First-principles data

BaAu9Bi2 [R-3m] by DFT-r2SCAN -> volume 21.9 Å³/atom
LiSeF₅ [Cc, #9] by DFT-r2SCAN -> volume 14.0 Å³/atom